When VCo2Ni (R-3m) is calculated with DFT (r2SCAN), the volume per atom is 10.9 Å³/atom.
When BiTeSe₃ (P2₁/m, no. 11) is calculated with r²SCAN+rVV10, the volume per atom is 31.1 Å³/atom.